trigonal zirconium(IV) molybdate (ZrMo2O8) in P-3m1, trigonal | r²SCAN+rVV10 | net spin moment: 0.00 μB per atom
cubic Lu2MgTe4 in Fd-3m, cubic | r²SCAN+rVV10 | D_calc: 6.29 g cm⁻³ | energy above the convex hull of competing phases: 4 meV/atom | cohesive energy Ec: 4.40 eV per atom
tetragonal I2Rb in P4/mmm, tetragonal | HSE06 | theoretical minimum vertical gap between the valence and conduction bands: 2.32 eV
tetragonal Cu8Pt in I4/mmm, tetragonal | r2SCAN | mean atomic volume: 11.9 Å³/atom
Hg3PCl3 in P-3m1 | r2SCAN | net spin moment: 0.00 μB per atom
AlGa2InAs4/Ga3InAs4 (cation first, ε = +0.4% in Ga3InAs4) | PBEsol | strain magnitude in the barrier: 0.335 %
NdNiRuAs2 in P4/nmm, (112) surface | RPBE | DFT-RPBE CO dissociation barrier starting from the gas-phase molecule: 0.36 eV | activation barrier Ea for CO(ads) dissociation calculated with the RPBE functional: 2.67 eV | RPBE transition-state energy for CO dissociation: 0.36 eV | adsorption energy of intact CO (RPBE): -2.31 eV
tetragonal Cs2Ga4LiPt3 in I4/mmm, tetragonal | PBE | net spin moment: 0.00 μB per atom